Relaxed structures from a DFT study of interstitial H near the interface of SiO2 on relaxed Si0.25Ge0.75(001)

They can include metastable forms and reference structures, such as a clean host or a free molecule. Learned potentials proposed many of the starting structures, and made any amorphous part.

A periodic cell (Ge70H5O72Si66, charge -1), relaxed in r2SCAN:
213
Lattice="11.2212 0 0 0 11.2212 0 0.0683 0.5976 30.4881" pbc="T T T"
O 10.517 5.654 0.121
O 11.033 0.298 0.438
Ge 1.656 7.427 0.435
O 3.653 11.141 0.394
Ge 6.723 1.19 0.53
O 5.423 9.318 0.479
Si 0.95 1.431 0.704
Si 4.793 4.838 0.736
Si 6.689 6.385 0.733
Si 9.639 4.518 0.876
Si 10.021 10.312 0.853
Si 2.777 0.371 1.732
Si 5.902 8.377 1.728
Ge 5.68 2.944 1.93
Ge 2.896 5.841 1.862
Ge 11.098 3.037 2.029
Ge 0.103 8.622 1.953
Ge 8.338 0.178 2.078
Ge 8.314 5.743 2.335
Ge 4.158 1.599 3.295
Ge 1.458 4.409 3.309
Ge 4.297 7.276 3.281
Ge 1.595 10.029 3.275
Ge 9.866 7.268 3.423
Ge 7.037 9.822 3.355
Ge 9.746 1.621 3.482
Ge 7.01 4.196 3.598
Ge 0.054 0.146 4.718
Ge 5.567 0.092 4.687
Si 2.83 3.009 4.736
Si 2.914 8.636 4.735
Ge 0.031 5.776 4.77
Ge 5.567 5.755 4.789
Si 8.486 8.613 4.831
Si 8.457 2.942 4.972
Ge 1.443 1.599 6.122
Ge 1.476 7.225 6.111
Ge 7.064 7.172 6.146
Ge 7.004 1.491 6.172
Si 4.176 4.364 6.164
Si 9.864 4.383 6.204
Si 4.223 9.979 6.161
Si 9.87 9.992 6.157
Ge 2.845 0.166 7.547
Ge 5.598 2.965 7.542
Ge 5.635 8.601 7.539
Ge 0.035 2.984 7.565
Ge 2.822 5.776 7.557
Ge 8.462 5.769 7.578
Ge 0.035 8.601 7.55
Ge 8.468 11.349 7.571
Ge 4.211 1.587 9.008
Ge 9.843 1.58 8.99
Ge 7.053 4.338 8.983
Ge 1.441 4.366 9.003
Ge 4.226 7.2 8.973
Ge 9.835 7.206 9
Ge 1.455 9.979 8.999
Ge 7.058 9.959 8.996
Si 2.85 3.004 10.399
Si 8.473 2.976 10.383
Ge 11.216 5.747 10.402
Ge 5.614 5.759 10.376
Si 2.861 8.592 10.39
Si 8.439 8.595 10.395
Ge 0.025 11.38 10.415
Ge 5.643 11.384 10.403
Si 9.809 9.969 11.744
Ge 1.466 1.618 11.798
Ge 7.087 1.608 11.79
Si 9.822 4.336 11.782
Si 4.217 4.375 11.771
Ge 1.453 7.164 11.756
Ge 7.033 7.187 11.771
Si 4.242 9.97 11.757
Ge 11.186 8.552 13.09
Ge 11.246 3.017 13.223
Ge 5.662 3.063 13.165
Ge 2.828 5.725 13.205
Ge 8.425 5.731 13.152
Ge 5.591 8.581 13.191
Ge 2.911 11.395 13.155
Ge 8.488 11.377 13.187
Ge 1.394 9.968 14.423
Ge 4.345 1.617 14.585
Ge 9.845 1.611 14.643
Ge 9.842 7.098 14.558
Ge 4.139 7.197 14.637
Ge 7.089 9.933 14.581
Ge 1.454 4.352 14.735
Ge 7 4.468 14.695
Si 8.516 8.541 15.931
Si 2.667 8.608 15.924
Si 8.434 3.029 16.002
Ge 0.09 11.357 15.962
Ge 5.766 11.379 16.007
Si 2.894 2.885 16.057
Ge 11.25 5.831 16.145
Ge 5.56 5.933 16.15
Ge 3.778 10.382 17.037
Si 2.049 0.872 17.136
Si 10.315 9.524 17.12
Si 0.843 7.85 17.274
Si 7.22 1.562 17.361
Si 4.265 4.316 17.408
Si 7.063 7.405 17.422
Ge 9.915 4.222 17.499
H 10.938 3.18 17.978
O 8.424 0.911 18.305
O 7.747 6.28 18.365
O 3.281 5.094 18.516
O 6.506 8.563 18.458
H 3.981 10.027 18.505
Si 5.559 2.689 18.57
O 9.896 9.95 18.657
O 1.87 0.813 18.793
O 1.043 7.736 18.922
O 4.363 1.646 19.004
Si 8.895 5.537 19.225
Si 9.019 11.092 19.401
Si 2.921 1.609 19.742
O 0.888 5.266 19.699
O 9.948 6.665 19.745
O 2.246 3.06 19.848
Si 2.37 4.645 19.786
O 6.272 3.181 19.939
Si 0.323 6.758 20.001
Si 6.661 9.16 19.963
O 7.717 10.378 20.056
O 9.988 0.624 20.476
O 8.17 4.878 20.518
O 5.212 9.69 20.485
Si 6.74 4.288 21.007
O 7.141 7.995 20.998
O 5.579 5.412 21.053
O 3.18 1.018 21.202
O 2.99 5.116 21.186
O 3.981 7.501 21.267
O 0.621 7.237 21.505
Si 4.228 5.973 21.734
Si 4.42 8.988 21.729
Si 10.566 11.498 21.971
O 3.115 9.82 22.159
O 10.017 10.005 22.213
O 0.959 11.458 22.203
O 6.936 3.54 22.404
Si 2.569 11.338 22.394
Si 6.933 7.981 22.615
O 5.54 8.794 22.91
O 9.932 1.313 23.022
Si 0.475 6.988 23.102
O 6.859 6.469 23.167
O 4.214 5.834 23.339
O 10.944 5.59 23.385
O 8.163 8.632 23.37
Si 9.637 9.211 23.563
O 3.168 0.591 23.814
O 1.926 6.998 23.788
O 10.788 8.118 23.792
O 5.225 2.227 23.945
Si 6.597 3.064 23.909
O 9.835 3.519 24.339
O 7.738 2.028 24.374
Si 9.354 1.998 24.372
Si 3.179 6.294 24.51
Si 10.1 5.054 24.66
Si 7.127 5.94 24.686
Si 4.178 1.364 24.836
O 6.538 4.426 24.813
O 9.5 10.165 24.817
O 8.726 5.881 24.875
O 2.753 4.989 25.338
O 3.889 7.378 25.463
O 3.289 2.429 25.633
O 9.858 1.28 25.72
O 6.468 7.013 25.717
O 4.975 11.614 25.876
O 10.958 5.19 26.01
O 0.572 10.645 26.004
Si 10.225 10.947 26.023
Si 3.169 3.833 26.39
Si 5.136 7.632 26.461
O 5.154 9.199 26.867
O 4.564 4.226 27.112
Si 4.62 10.715 27.213
H 1.78 9.147 27.28
O 9.556 10.377 27.393
Si 1.469 10.637 27.434
O 2.059 3.681 27.512
O 3.079 10.999 27.471
O 1.052 1.176 27.623
Si 10.709 5.023 27.595
O 4.983 6.751 27.815
O 9.205 5.568 27.938
O 10.848 3.482 28.082
Si 1.04 2.628 28.213
Si 5.189 5.194 28.228
O 6.754 4.779 28.346
O 0.555 6.015 28.323
O 5.305 11.184 28.645
Si 10.275 9.794 28.723
O 10.333 8.17 28.799
O 0.559 10.336 28.835
Si 8.048 5.439 29.05
Si 0.144 7.098 29.455
O 4.489 4.999 29.676
O 7.524 6.842 29.735
H 7.525 2.338 29.804
O 1.483 2.665 29.788
O 9.396 10.307 29.995
O 8.655 4.499 30.249
Si 5.196 11.357 30.267
H 2.746 9.057 30.451

A periodic cell (Ge70H5O72Si66, charge -1), relaxed in r2SCAN:
213
Lattice="11.2212 0 0 0 11.2212 0 0.0683 0.5976 30.4881" pbc="T T T"
O 10.469 5.574 0.033
O 11.19 0.307 0.354
Ge 1.606 7.359 0.388
O 5.41 9.259 0.435
Ge 6.661 1.15 0.492
O 3.584 11.044 0.507
Si 4.758 4.8 0.715
Si 6.667 6.341 0.732
Si 10.106 10.37 0.776
Si 1.04 1.448 0.862
Si 9.614 4.479 0.877
Si 5.886 8.342 1.709
Ge 2.868 5.81 1.845
Si 2.782 0.307 1.884
Ge 5.655 2.912 1.915
Ge 0.094 8.613 1.909
Ge 8.357 0.171 1.996
Ge 11.065 3.031 2.074
Ge 8.31 5.73 2.332
Ge 4.187 1.581 3.346
Ge 1.453 4.393 3.324
Ge 4.275 7.25 3.264
Ge 7.059 9.807 3.303
Ge 1.565 9.963 3.319
Ge 9.862 7.263 3.405
Ge 9.715 1.588 3.486
Ge 7.001 4.168 3.579
Ge 0.032 0.116 4.726
Ge 5.605 11.286 4.69
Si 2.827 2.991 4.751
Ge 5.555 5.729 4.771
Ge 0.026 5.771 4.767
Si 2.91 8.59 4.753
Si 8.48 8.601 4.814
Si 8.437 2.919 4.973
Ge 1.433 1.575 6.12
Ge 1.469 7.197 6.128
Ge 7.055 7.153 6.125
Si 4.231 9.955 6.149
Ge 7.006 1.47 6.189
Si 4.173 4.349 6.169
Si 9.855 4.366 6.19
Si 9.854 9.968 6.164
Ge 5.591 2.946 7.545
Ge 5.632 8.577 7.534
Ge 2.846 11.364 7.537
Ge 0.026 2.968 7.559
Ge 2.819 5.753 7.566
Ge 8.454 5.752 7.566
Ge 0.028 8.582 7.553
Ge 8.467 11.33 7.582
Ge 4.204 1.566 9.005
Ge 9.842 1.564 8.992
Ge 1.435 4.343 9.002
Ge 7.049 4.322 8.979
Ge 4.222 7.182 8.973
Ge 9.828 7.184 8.997
Ge 7.051 9.938 8.995
Ge 1.453 9.961 8.994
Si 2.844 2.983 10.396
Si 8.469 2.961 10.379
Ge 5.61 5.742 10.374
Ge 11.213 5.729 10.398
Si 2.856 8.574 10.388
Si 8.434 8.577 10.39
Ge 0.026 11.364 10.412
Ge 5.638 11.366 10.4
Si 9.806 9.951 11.739
Ge 1.462 1.601 11.795
Ge 7.083 1.591 11.788
Si 9.818 4.321 11.776
Si 4.212 4.357 11.766
Ge 1.449 7.146 11.757
Ge 7.029 7.173 11.766
Si 4.237 9.953 11.754
Ge 8.423 5.72 13.141
Ge 11.179 8.534 13.091
Ge 2.907 11.38 13.148
Ge 5.659 3.049 13.162
Ge 11.241 3 13.215
Ge 2.827 5.707 13.205
Ge 5.589 8.566 13.188
Ge 8.486 11.359 13.185
Ge 1.391 9.954 14.415
Ge 4.338 1.601 14.576
Ge 9.842 1.597 14.64
Ge 9.828 7.082 14.559
Ge 4.145 7.178 14.636
Ge 7.084 9.917 14.581
Ge 1.444 4.335 14.729
Ge 7.003 4.461 14.683
Si 8.506 8.527 15.939
Si 2.665 8.591 15.909
Si 2.886 2.868 16.045
Si 8.432 3.026 15.989
Ge 0.089 11.343 15.956
Ge 5.758 11.369 15.997
Ge 11.235 5.808 16.14
Ge 5.578 5.922 16.15
Ge 3.777 10.36 17.029
Si 2.05 0.854 17.129
Si 10.311 9.511 17.115
Si 0.836 7.831 17.247
Si 7.22 1.555 17.339
Si 4.279 4.292 17.378
Ge 9.907 4.2 17.509
Si 7.072 7.393 17.459
H 10.935 3.146 17.951
O 8.444 0.891 18.237
O 7.769 6.265 18.386
O 3.333 5.096 18.491
O 6.514 8.542 18.5
H 3.987 9.998 18.495
Si 5.56 2.672 18.555
O 9.898 9.938 18.652
O 1.882 0.797 18.785
O 1.041 7.712 18.883
O 4.389 1.599 18.986
Si 8.901 5.507 19.26
Si 9.026 11.104 19.372
O 0.925 5.23 19.611
Si 2.944 1.591 19.724
O 2.301 3.053 19.801
Si 2.411 4.638 19.753
O 9.977 6.614 19.766
O 6.22 3.234 19.915
Si 0.363 6.711 19.974
Si 6.675 9.178 19.994
O 7.708 10.419 20.025
O 9.995 0.685 20.408
O 8.159 4.847 20.541
O 5.221 9.698 20.517
Si 6.708 4.298 21.022
O 5.6 5.475 21.076
O 7.186 8.051 21.054
O 3.18 1.021 21.195
O 3.019 5.11 21.156
O 3.958 7.523 21.277
O 0.758 7.163 21.448
Si 4.223 5.995 21.738
Si 4.416 8.998 21.755
Si 10.541 11.559 21.92
O 9.932 10.079 22.112
O 3.129 9.853 22.201
O 0.936 11.452 22.169
O 6.802 3.499 22.398
Si 2.542 11.36 22.385
Si 6.951 8.021 22.671
O 5.52 8.777 22.944
O 9.941 1.388 22.964
Si 0.493 6.892 23.042
O 6.946 6.505 23.204
O 11.052 5.452 23.262
O 4.195 5.845 23.346
O 8.113 8.788 23.444
Si 9.654 9.226 23.449
O 10.725 8.066 23.512
O 3.089 0.671 23.813
O 1.927 7.066 23.785
Si 6.588 3.071 23.942
O 5.199 2.252 24.105
O 9.73 3.689 24.176
O 7.748 2.029 24.341
Si 9.375 2.166 24.287
Si 3.156 6.331 24.505
Si 7.228 5.932 24.714
O 9.796 10.16 24.726
O 6.561 4.444 24.814
Si 10.3 5.192 24.783
Si 4.065 1.412 24.883
O 8.786 5.894 24.98
H 10.998 6.435 25.327
O 2.704 5.036 25.358
O 3.893 7.384 25.486
O 9.904 1.366 25.621
O 3.145 2.455 25.7
O 6.496 6.992 25.733
Si 10.286 11.056 25.932
O 4.731 11.602 25.965
O 0.675 10.904 26.107
O 10.823 4.376 26.183
Si 3.138 3.898 26.408
Si 5.172 7.592 26.454
O 5.227 9.166 26.874
O 4.584 4.231 27.056
Si 4.508 10.583 27.216
O 9.619 10.43 27.29
O 2.912 10.401 27.398
Si 1.449 11.041 27.519
O 2.147 3.844 27.667
Si 10.679 4.84 27.685
O 4.991 6.732 27.825
O 1.397 1.365 27.942
O 9.189 5.425 28.014
Si 5.175 5.17 28.218
O 0.472 6.039 28.18
O 6.718 4.708 28.387
Si 1.259 2.844 28.547
O 10.996 3.502 28.595
Si 10.287 9.779 28.61
O 0.641 10.189 28.64
O 5.03 11.17 28.663
O 10.276 8.172 28.769
Si 8.011 5.354 29.093
Si 0.077 7.048 29.379
H 7.401 2.288 29.726
O 4.442 4.973 29.655
O 7.508 6.785 29.74
O 9.509 10.409 29.883
O 1.81 2.769 30.067
O 8.573 4.428 30.329
Si 5.095 11.308 30.295
H 2.705 8.972 30.38

A periodic cell (Ge70H5O72Si66, net moment 1 μB), relaxed in r2SCAN:
213
Lattice="11.2212 0 0 0 11.2212 0 0.0683 0.5976 30.4881" pbc="T T T"
O 10.569 5.569 0.106
O 11.143 0.331 0.358
O 3.566 11.148 0.436
Ge 6.673 1.18 0.502
Ge 1.667 7.43 0.482
O 5.345 9.311 0.475
Si 4.791 4.826 0.713
Si 6.675 6.387 0.725
Si 0.972 1.504 0.818
Si 10.088 10.387 0.828
Si 9.632 4.499 0.894
Si 5.878 8.379 1.718
Si 2.761 0.391 1.822
Ge 5.669 2.944 1.929
Ge 2.904 5.822 1.87
Ge 8.344 0.196 2.032
Ge 0.099 8.654 1.96
Ge 11.048 3.048 2.115
Ge 8.306 5.758 2.323
Ge 4.175 1.612 3.332
Ge 1.456 4.417 3.335
Ge 4.298 7.268 3.285
Ge 7.047 9.828 3.322
Ge 1.582 10.035 3.314
Ge 9.86 7.279 3.419
Ge 9.709 1.604 3.521
Ge 7.011 4.199 3.59
Ge 0.036 0.143 4.747
Ge 5.587 0.093 4.69
Si 2.914 8.63 4.744
Si 2.827 3.014 4.757
Ge 0.028 5.794 4.778
Ge 5.566 5.752 4.793
Si 8.476 8.62 4.824
Si 8.435 2.948 4.991
Ge 1.435 1.603 6.134
Ge 1.472 7.232 6.124
Ge 7.06 7.176 6.144
Ge 6.995 1.495 6.192
Si 4.173 4.37 6.176
Si 9.858 4.389 6.204
Si 4.229 9.98 6.157
Si 9.854 9.987 6.172
Ge 2.844 0.164 7.546
Ge 5.631 8.601 7.541
Ge 0.027 2.991 7.571
Ge 5.586 2.966 7.555
Ge 2.817 5.78 7.565
Ge 8.457 5.773 7.58
Ge 0.026 8.602 7.561
Ge 8.461 11.351 7.582
Ge 4.201 1.585 9.013
Ge 9.838 1.582 8.994
Ge 7.047 4.34 8.985
Ge 1.435 4.368 9.007
Ge 4.221 7.203 8.977
Ge 9.829 7.204 9.006
Ge 1.45 9.981 9.001
Ge 7.05 9.959 9.001
Si 2.841 3.002 10.401
Si 8.466 2.976 10.384
Ge 11.211 5.747 10.405
Ge 5.607 5.759 10.377
Si 2.853 8.592 10.392
Si 8.431 8.595 10.395
Ge 5.634 11.383 10.406
Ge 11.242 11.382 10.416
Si 9.803 9.968 11.743
Ge 1.459 1.618 11.799
Ge 7.079 1.606 11.791
Si 9.815 4.335 11.78
Si 4.209 4.374 11.769
Ge 1.447 7.163 11.759
Ge 7.026 7.187 11.769
Si 4.234 9.969 11.759
Ge 8.418 5.731 13.146
Ge 11.177 8.55 13.09
Ge 11.237 3.014 13.219
Ge 5.652 3.061 13.162
Ge 2.821 5.722 13.205
Ge 5.584 8.578 13.189
Ge 2.902 11.393 13.153
Ge 8.48 11.373 13.186
Ge 1.386 9.965 14.42
Ge 4.336 1.614 14.581
Ge 9.838 1.608 14.637
Ge 9.83 7.095 14.554
Ge 4.136 7.193 14.636
Ge 7.081 9.927 14.58
Ge 1.443 4.348 14.73
Ge 6.994 4.468 14.684
Si 8.504 8.533 15.933
Si 2.66 8.602 15.917
Si 2.88 2.879 16.049
Si 8.424 3.029 15.987
Ge 0.079 11.354 15.957
Ge 5.754 11.374 15.999
Ge 11.237 5.825 16.137
Ge 5.561 5.928 16.145
Ge 3.767 10.376 17.032
Si 2.038 0.866 17.129
Si 10.307 9.517 17.111
Si 7.214 1.559 17.34
Si 0.833 7.842 17.258
Si 4.264 4.306 17.387
Si 7.056 7.397 17.432
Ge 9.898 4.216 17.491
H 10.918 3.172 17.972
O 8.424 0.909 18.279
O 7.734 6.284 18.397
Si 5.551 2.677 18.546
O 3.3 5.091 18.509
O 6.487 8.56 18.462
H 3.968 10.019 18.501
O 9.888 9.941 18.652
O 1.861 0.811 18.79
O 1.028 7.718 18.908
O 4.367 1.618 18.982
Si 8.882 5.515 19.233
Si 9.008 11.091 19.375
Si 2.929 1.596 19.724
O 0.893 5.234 19.662
Si 2.382 4.636 19.768
O 9.946 6.627 19.774
O 2.275 3.053 19.852
O 6.232 3.184 19.927
Si 0.327 6.721 19.975
Si 6.652 9.172 19.957
O 7.703 10.393 20.043
O 9.972 0.627 20.459
O 8.159 4.845 20.53
O 5.208 9.703 20.5
Si 6.711 4.28 20.994
O 5.583 5.44 21.037
O 7.149 8.019 21.002
O 3.188 1.007 21.19
O 2.985 5.128 21.173
O 3.963 7.52 21.27
O 0.669 7.176 21.481
Si 4.225 5.987 21.708
Si 4.416 9 21.738
Si 10.557 11.476 21.936
O 3.124 9.837 22.205
O 10.047 9.961 22.155
O 0.946 11.463 22.185
O 6.842 3.519 22.4
Si 2.554 11.353 22.379
Si 6.936 7.998 22.612
O 5.533 8.784 22.922
O 9.9 1.252 23.019
Si 0.51 6.922 23.066
O 6.901 6.481 23.157
O 4.231 5.839 23.319
O 11.029 5.502 23.382
O 8.145 8.688 23.385
Si 9.665 9.159 23.493
O 10.756 8.016 23.723
O 3.093 0.655 23.814
O 1.939 7.013 23.799
Si 6.565 3.068 23.92
O 5.179 2.26 24.068
O 7.709 2.012 24.349
Si 9.321 1.971 24.343
O 9.835 3.479 24.338
Si 3.211 6.311 24.489
Si 10.139 5.012 24.64
Si 7.181 5.939 24.664
O 6.581 4.435 24.812
O 8.783 5.87 24.84
O 9.679 10.102 24.768
Si 4.075 1.396 24.873
O 2.787 5.014 25.339
O 3.931 7.388 25.45
O 9.812 1.247 25.708
O 3.173 2.441 25.703
O 6.53 7.008 25.707
O 4.764 11.598 25.945
O 10.98 5.143 26.007
Si 10.231 10.935 25.995
O 0.624 10.81 26.111
Si 3.21 3.886 26.404
Si 5.192 7.603 26.441
O 5.217 9.172 26.862
O 4.652 4.204 27.057
Si 4.511 10.599 27.212
O 9.587 10.315 27.346
O 2.905 10.448 27.37
Si 1.425 11.046 27.505
O 2.185 3.866 27.629
Si 10.731 5.089 27.594
O 1.331 1.395 27.832
O 5.017 6.723 27.79
O 9.225 5.591 27.94
O 10.942 3.572 28.166
Si 5.238 5.168 28.209
O 6.799 4.756 28.33
O 0.576 6.114 28.271
Si 1.181 2.887 28.404
Si 10.297 9.767 28.693
O 0.638 10.235 28.668
O 5.036 11.18 28.653
H 7.261 9.267 28.768
O 10.329 8.169 28.877
Si 8.069 5.43 29.058
Si 0.172 7.094 29.503
O 4.516 4.969 29.644
H 7.427 2.325 29.745
O 7.532 6.827 29.732
O 9.497 10.416 29.932
O 1.569 2.867 29.964
O 8.67 4.477 30.245
Si 5.092 11.352 30.29
H 2.741 9.049 30.441

A periodic cell (Ge70H5O72Si66, charge -1), relaxed in r2SCAN:
213
Lattice="11.2212 0 0 0 11.2212 0 0.0683 0.5976 30.4881" pbc="T T T"
O 10.545 5.653 0.084
O 11.015 0.412 0.269
Ge 1.652 7.509 0.343
O 3.603 11.128 0.435
Ge 6.706 1.153 0.518
O 5.383 9.288 0.463
Si 4.769 4.801 0.714
Si 6.669 6.341 0.724
Si 10.089 10.352 0.687
Si 0.936 1.476 0.756
Si 9.674 4.527 0.867
Si 5.898 8.354 1.706
Si 2.736 0.363 1.774
Ge 2.854 5.846 1.784
Ge 5.673 2.921 1.917
Ge 0.117 8.673 1.867
Ge 8.403 0.159 2.012
Ge 11.081 3.052 2.086
Ge 8.318 5.738 2.314
Ge 4.279 7.247 3.237
Ge 4.153 1.596 3.297
Ge 1.481 4.422 3.303
Ge 7.067 9.823 3.299
Ge 1.571 10.021 3.28
Ge 9.88 7.295 3.361
Ge 9.718 1.612 3.486
Ge 7.013 4.183 3.576
Ge 0.042 0.147 4.716
Si 2.836 3.011 4.735
Ge 0.035 5.794 4.735
Si 2.915 8.617 4.71
Ge 5.584 11.299 4.654
Ge 5.564 5.746 4.759
Si 8.494 8.61 4.796
Si 8.447 2.939 4.973
Ge 1.447 1.594 6.11
Ge 1.479 7.218 6.097
Ge 7.072 7.163 6.111
Si 4.234 9.965 6.128
Si 9.869 9.981 6.145
Ge 7.001 1.479 6.162
Si 4.188 4.359 6.156
Si 9.871 4.387 6.176
Ge 2.857 0.153 7.523
Ge 0.039 2.984 7.546
Ge 5.602 2.953 7.534
Ge 2.828 5.768 7.542
Ge 0.041 8.593 7.537
Ge 5.644 8.588 7.514
Ge 8.467 5.763 7.556
Ge 8.47 11.338 7.558
Ge 4.218 1.57 8.994
Ge 9.852 1.57 8.971
Ge 7.066 4.325 8.967
Ge 1.451 4.353 8.989
Ge 4.237 7.189 8.956
Ge 9.844 7.192 8.985
Ge 7.065 9.942 8.981
Ge 1.468 9.966 8.982
Si 2.859 2.987 10.386
Si 8.485 2.961 10.37
Ge 5.624 5.743 10.36
Ge 11.227 5.732 10.388
Si 2.873 8.578 10.377
Si 8.448 8.579 10.38
Ge 0.037 11.368 10.397
Ge 5.652 11.367 10.39
Ge 1.468 7.145 11.745
Si 4.256 9.95 11.748
Si 9.823 9.951 11.729
Ge 1.48 1.599 11.785
Ge 7.101 1.586 11.778
Si 9.838 4.318 11.769
Si 4.231 4.356 11.757
Ge 7.046 7.168 11.757
Ge 8.439 5.711 13.137
Ge 11.199 8.532 13.079
Ge 2.925 11.374 13.145
Ge 0.041 2.995 13.21
Ge 5.676 3.042 13.154
Ge 2.846 5.705 13.196
Ge 5.606 8.558 13.183
Ge 8.502 11.351 13.177
Ge 1.412 9.942 14.413
Ge 9.854 7.074 14.547
Ge 4.364 1.592 14.576
Ge 9.864 1.584 14.628
Ge 4.163 7.17 14.634
Ge 7.107 9.902 14.578
Ge 1.474 4.327 14.723
Ge 7.02 4.445 14.682
Si 8.53 8.507 15.935
Si 2.684 8.579 15.915
Si 2.914 2.86 16.049
Si 8.453 3.001 15.985
Ge 0.107 11.331 15.951
Ge 5.785 11.352 16.002
Ge 0.043 5.802 16.129
Ge 5.59 5.905 16.149
Ge 3.794 10.353 17.031
Si 2.065 0.847 17.124
Si 10.336 9.493 17.108
Si 0.859 7.815 17.258
Si 7.254 1.532 17.351
Si 4.303 4.278 17.399
Si 7.094 7.363 17.447
Ge 9.935 4.186 17.484
H 10.962 3.142 17.952
O 8.469 0.889 18.291
O 7.771 6.235 18.398
O 3.338 5.062 18.519
O 6.541 8.515 18.494
H 3.996 9.993 18.501
Si 5.587 2.641 18.563
O 9.921 9.914 18.651
O 1.883 0.797 18.783
O 1.049 7.686 18.907
O 4.392 1.585 18.97
Si 8.917 5.466 19.238
Si 9.052 11.065 19.387
Si 2.959 1.564 19.725
O 0.937 5.207 19.678
Si 2.427 4.61 19.786
O 9.978 6.58 19.779
O 2.321 3.026 19.869
O 6.259 3.118 19.959
Si 0.358 6.691 19.986
Si 6.705 9.139 19.986
O 7.743 10.372 20.047
O 10.021 0.579 20.475
O 8.198 4.779 20.525
O 5.257 9.667 20.515
Si 6.762 4.208 21.027
O 7.217 8.009 21.046
O 5.636 5.369 21.074
O 3.221 0.953 21.177
O 3.035 5.106 21.184
O 4.049 7.476 21.293
O 0.694 7.164 21.486
Si 4.285 5.941 21.739
Si 4.472 8.964 21.76
Si 10.596 11.442 21.964
O 3.166 9.789 22.202
O 10.059 9.945 22.216
O 0.989 11.408 22.187
O 6.925 3.445 22.426
Si 2.598 11.306 22.383
Si 6.993 7.986 22.66
O 5.588 8.778 22.947
O 9.958 1.246 23.023
Si 0.55 6.908 23.077
O 6.932 6.461 23.178
O 4.274 5.79 23.345
O 11.066 5.489 23.382
O 8.193 8.663 23.458
Si 9.713 9.152 23.576
O 10.81 8.001 23.747
O 3.152 0.617 23.8
O 1.994 6.99 23.779
Si 6.644 3.002 23.957
O 5.266 2.179 24.09
O 9.898 3.456 24.341
Si 9.422 1.935 24.386
O 7.802 1.972 24.415
Si 3.245 6.282 24.505
Si 10.183 4.991 24.646
Si 7.215 5.902 24.683
O 6.628 4.39 24.819
O 8.819 5.84 24.835
Si 4.122 1.346 24.886
O 9.757 10.075 24.856
O 2.794 4.995 25.347
O 3.973 7.357 25.456
O 9.99 1.222 25.714
O 3.213 2.426 25.654
O 6.562 6.966 25.728
O 11.015 5.136 26.01
O 4.777 11.548 25.965
Si 10.282 10.894 26.132
Si 3.216 3.846 26.397
O 0.605 10.587 26.401
Si 5.224 7.576 26.464
O 5.248 9.137 26.887
O 4.656 4.17 27.056
Si 4.505 10.558 27.248
O 2.931 10.409 27.444
O 9.411 10.457 27.405
O 2.176 3.802 27.599
Si 10.743 5.075 27.598
O 5.045 6.678 27.802
Si 1.4 10.876 27.831
O 1.314 1.315 27.856
O 9.211 5.538 27.912
O 10.956 3.561 28.163
Si 5.247 5.12 28.215
O 6.803 4.684 28.343
O 0.535 6.159 28.257
Si 1.175 2.808 28.379
H 7.834 8.944 28.496
Si 9.195 9.454 28.656
O 5.107 11.165 28.656
O 10.181 8.172 28.797
Si 8.079 5.371 29.052
O 0.821 10.18 29.096
Si 0.088 7.199 29.43
O 4.519 4.927 29.645
O 7.518 6.756 29.735
H 7.445 2.317 29.761
O 1.58 2.865 29.945
O 9.212 10.353 30.006
O 8.722 4.451 30.24
Si 5.128 11.335 30.285
H 2.855 9.022 30.408
